Calculated properties

TiOsP (#189), r2SCAN structure | HSE06 + Boltzmann transport with a constant mean free path (remark: the same calculation in r2SCAN missed its lab check; a component's sign depends on the scattering that is assumed; so anisotropic that a polycrystal's value can lie far from the mean) | ordinary Hall effect (OHE) coefficient in a weak a-axis magnetic field at 295 K (negative for electrons): 2.39 ×10⁻¹⁰ m³/C | R_H (ordinary, B → 0, B ∥ c, T = 295 K, negative if electron-like): 9.04 ×10⁻¹⁰ m³/C | ordinary Hall coefficient R_0 in the weak-field limit at 295 K, averaged over directions (negative for electron-like carriers): 4.61 ×10⁻¹⁰ m³/C